Simulation summary

Crystal & System & Functional & Remark & Maximum Gibbs energy rise from the reactants or any minimum to a later transition state at 25 °C [kJ/mol] & Common logarithm of the transition-state theory (TST) rate per bond per second in 1 molar etchant at 25 °C \\
\hline
aqueous cleavage of the In-O bond of In(OH)2(H2O)-OSi(OH)3 (a cluster model of a silicate of In) by acid hydrolysis with H3O⁺ & 3 extra explicit H2O, [etchant] = 1 M, hydrolysis pathway & PBE0-D3(BJ)/SMD//B3LYP-D4 & this method missed its lab check; the metal has fewer neighbors than in many solids, so may react far more easily than its film; the metal may hold too few waters; ωB97M-V's barriers on metals are below measured ones; forms with a further bridge, which can be much lower, were left out & 36.7 & 6.4 \\